According to r2SCAN meta-GGA, Pb4Zn2Si3O11(SO4) (P21, #4) has a distance to the next valence band of 0.16 eV. At the r2SCAN meta-GGA level, KCuTiSe3 (P21/m, #11) shows a distance to the next valence band of 0.18 eV. According to r2SCAN meta-GGA, Y2Mo3O12 (P-421m, #113) has a distance to the next valence band of 0.00 eV. According to r2SCAN+rVV10, C30H40N2O2S4 (P-1, #2) has a distance to the next valence band of 0.89 eV. According to r2SCAN meta-GGA, Mg2Hg2OF6 (Fd-3m) has a distance to the next valence band of 0.00 eV. According to r2SCAN+rVV10, Tl4CeSe4 (C2/m, #12) has a distance to the next valence band of 0.10 eV. At the r2SCAN+rVV10 level, ordered Hg0.5Zn0.5Te (I-42d, #122) shows a distance to the next valence band of 0.00 eV. At the r2SCAN meta-GGA level, double perovskite Sr2MgMoO6 (I4/m, #87) shows a distance to the next valence band of 0.00 eV. At the r2SCAN meta-GGA level, Li4BiSc3S8 (R-3m, #166) shows a distance to the next valence band of 0.83 eV. According to r2SCAN+rVV10, LaAuS2 (Pnnm) has a distance to the next valence band of 0.00 eV. According to r2SCAN+rVV10, Ba3Sr3As2P4 (P-62m, #189) has a distance to the next valence band of 0.00 eV. At the r2SCAN meta-GGA level, Zn2VO3(PO4) (Cm, #8) shows a distance to the next valence band of 0.40 eV. According to r2SCAN+rVV10, C4H13GaN2 (P-1) has a distance to the next valence band of 0.14 eV. According to r2SCAN+rVV10, BaS3 (P-421m) has a distance to the next valence band of 0.00 eV. At the r2SCAN meta-GGA level, Na2U2SiO8F2 (I41/amd, #141) shows a distance to the next valence band of 0.00 eV. At the r2SCAN meta-GGA level, YAcW2N6 (C2/c) shows a distance to the next valence band of 0.22 eV.